DFT results

Ge2SbTa in R3m, rhombohedral by GGA-PBEsol => formation enthalpy 0.18 eV per atom